* Pd3Au3Al in Cmmm, No. 65: r2SCAN bare Drude plasma energy 5.33 eV, minimum Drude plasma frequency over polarization directions 5.15 eV, negative of the ratio of the real to the imaginary part of the permittivity at 633 nm 0.39, solar absorptivity of the opaque material 36 %, fraction of daylight transmitted by a 10-nm-thick film 30 %, hyperbolic window width 0.00 eV
* La2Pd5 in Cccm, No. 66: r2SCAN bare Drude plasma energy 2.68 eV, minimum Drude plasma frequency over polarization directions 1.97 eV, ħω of the lowest plasmon 9.93 eV, solar absorptivity of the opaque material 48 %, fraction of daylight transmitted by a 10-nm-thick film 29 %, hyperbolic window width 0.00 eV
* Pt8CuGa2 in C2/m, No. 12: r2SCAN bare Drude plasma energy 3.74 eV, minimum Drude plasma frequency over polarization directions 3.60 eV, negative of the ratio of the real to the imaginary part of the permittivity at 633 nm 0.48, solar absorptivity of the opaque material 33 %, fraction of daylight transmitted by a 10-nm-thick film 21 %, hyperbolic window width 0.00 eV
* Ta3Ru4Ga in P4/mmm, No. 123: r2SCAN bare Drude plasma energy 4.03 eV, minimum Drude plasma frequency over polarization directions 3.97 eV, ħω of the lowest plasmon 16.46 eV, solar absorptivity of the opaque material 46 %, fraction of daylight transmitted by a 10-nm-thick film 17 %, hyperbolic window width 0.00 eV
* BaZn3Sb3 in P6_3/m, No. 176: r2SCAN+rVV10 bare Drude plasma energy 2.24 eV, minimum Drude plasma frequency over polarization directions 2.06 eV, ħω of the lowest plasmon 11.90 eV, solar absorptivity of the opaque material 64 %, fraction of daylight transmitted by a 10-nm-thick film 46 %, hyperbolic window width 0.00 eV
* Co3PdSe8 in C2/m, No. 12: r2SCAN+rVV10 bare Drude plasma energy 3.89 eV, minimum Drude plasma frequency over polarization directions 2.99 eV, ħω of the lowest plasmon 21.35 eV, solar absorptivity of the opaque material 44 %, fraction of daylight transmitted by a 10-nm-thick film 25 %, hyperbolic window width 0.00 eV
* ordered Hf0.5Zr0.5Ge2 in Amm2, No. 38: r2SCAN bare Drude plasma energy 3.66 eV, minimum Drude plasma frequency over polarization directions 2.26 eV, ħω of the lowest plasmon 18.14 eV, solar absorptivity of the opaque material 42 %, fraction of daylight transmitted by a 10-nm-thick film 17 %, hyperbolic window width 0.00 eV
* YNiSiC in P4/nmm, No. 129: r2SCAN bare Drude plasma energy 3.54 eV, minimum Drude plasma frequency over polarization directions 3.47 eV, ħω of the lowest plasmon 17.64 eV, solar absorptivity of the opaque material 53 %, fraction of daylight transmitted by a 10-nm-thick film 37 %, hyperbolic window width 0.00 eV
* Y6AgSe5 in C2/m, No. 12: r2SCAN bare Drude plasma energy 2.49 eV, minimum Drude plasma frequency over polarization directions 2.19 eV, ħω of the lowest plasmon 14.90 eV, negative of the ratio of the real to the imaginary part of the permittivity at 633 nm 0.69, solar absorptivity of the opaque material 47 %, fraction of daylight transmitted by a 10-nm-thick film 53 %
* La3Ir2O in C2/c, No. 15: r2SCAN bare Drude plasma energy 1.95 eV, minimum Drude plasma frequency over polarization directions 1.73 eV, ħω of the lowest plasmon 12.19 eV, solar absorptivity of the opaque material 53 %, fraction of daylight transmitted by a 10-nm-thick film 32 %, hyperbolic window width 0.00 eV
* ScTi2AlN in P4/mmm, No. 123: r2SCAN bare Drude plasma energy 3.54 eV, minimum Drude plasma frequency over polarization directions 3.36 eV, ħω of the lowest plasmon 14.95 eV, solar absorptivity of the opaque material 50 %, fraction of daylight transmitted by a 10-nm-thick film 22 %, hyperbolic window width 0.00 eV
* LaTcSi in P4/nmm: r2SCAN bare Drude plasma energy 2.54 eV, minimum Drude plasma frequency over polarization directions 2.43 eV, ħω of the lowest plasmon 15.22 eV, solar absorptivity of the opaque material 49 %, fraction of daylight transmitted by a 10-nm-thick film 30 %, hyperbolic window width 0.00 eV
* LaPtAl in P-62m, No. 189: r2SCAN bare Drude plasma energy 3.00 eV, minimum Drude plasma frequency over polarization directions 2.70 eV, ħω of the lowest plasmon 13.82 eV, solar absorptivity of the opaque material 44 %, fraction of daylight transmitted by a 10-nm-thick film 26 %, hyperbolic window width 0.00 eV
* Ag3Au3Al2 in P-62m: r2SCAN bare Drude plasma energy 5.71 eV, minimum Drude plasma frequency over polarization directions 5.29 eV, negative of the ratio of the real to the imaginary part of the permittivity at 633 nm 0.53, solar absorptivity of the opaque material 30 %, fraction of daylight transmitted by a 10-nm-thick film 19 %, hyperbolic window width 0.00 eV
* La3Ru4Ge4 in I-43m, No. 217: r2SCAN bare Drude plasma energy 2.94 eV, ħω of the lowest plasmon 13.81 eV, solar absorptivity of the opaque material 50 %, fraction of daylight transmitted by a 10-nm-thick film 23 %, mean interband ε″ (800–2500 nm) 16
* Sc2Al in P63/mmc: r2SCAN bare Drude plasma energy 2.96 eV, minimum Drude plasma frequency over polarization directions 2.67 eV, ħω of the lowest plasmon 13.82 eV, negative of the ratio of the real to the imaginary part of the permittivity at 633 nm 0.14, solar absorptivity of the opaque material 47 %, fraction of daylight transmitted by a 10-nm-thick film 34 %